{"compound": "BN (boron nitride)", "space_group": "Cmc21, orthorhombic", "system": "neutral B-on-N antisite defect, under -3% of biaxial strain in the (10-10) plane, 32-atom cell, N-rich", "method": "PBEsol", "defect formation energy [eV]": 10.96}
{"compound": "As (arsenic)", "space_group": "Cmce, orthorhombic", "system": "nanosheet, 2 layers", "method": "rev-vdW-DF2", "cleavage energy [J/m2]": 0.52}
{"compound": "AlCu", "space_group": "P4/mmm, tetragonal", "system": "(101) face, 10.7 Å film", "method": "r²SCAN", "density of states within about 0.2 eV of the Fermi level [states/eV per atom]": 0.215}
{"compound": "LiTiO2", "space_group": "P4/mmm, tetragonal", "system": "(110) face, 6.3 Å film", "method": "PBE", "mean distance to the nearest neighbour [Å]": 1.985, "distance between the film's outermost nuclei [Å]": 4.266, "shortest distance between two atoms [Å]": 1.970}
{"compound": "PtNiGeSi", "space_group": "P21/m, monoclinic", "system": "neutral Ge-on-Pt antisite defect, 32-atom cell", "method": "r2SCAN+rVV10", "density of states within about 0.4 eV of the Fermi level [states/eV per atom]": 0.361}
{"compound": "3R-copper aluminum dioxide", "system": "Zn substitutional on Cu, 1 in 7", "method": "r²SCAN", "substitution energy [eV]": 0.78}
{"compound": "fcc nickel", "system": "(001) face, 14.1 Å film", "method": "PBE", "surface energy [J/m2]": 2.21, "lab value": "Ni (Fm-3m): mean surface energy = 1.9 J/m² (at high temperature, weighted wire creep)"}
{"compound": "Sn2SeSTe2", "system": "sheet", "method": "PBE+D3(BJ)", "work function [eV]": 5.11}
{"compound": "PtSeTe", "space_group": "P3m1, trigonal", "system": "neutral Pt-on-Te antisite defect, 27-atom cell", "method": "optB88-vdW", "density of states within about 0.4 eV of the Fermi level [states/eV per atom]": 0.313}
{"compound": "monoclinic sodium nickel dioxide", "system": "(100) face, 10.0 Å film", "method": "PBEsol", "surface energy [J/m2]": 0.95}
{"compound": "rock-salt lead monotelluride", "space_group": "Fm-3m, cubic", "system": "(110) face, 13.9 Å film", "method": "HSE06@PBE", "electron affinity [eV]": 3.78, "lab value": "PbTe (Fm-3m): electron affinity = 4.7 eV"}
{"compound": "ilmenite-type magnesium metastannate", "space_group": "R-3, rhombohedral", "system": "(11-20) face, 5.3 Å film", "method": "PBEsol", "surface energy [J/m2]": 1.40}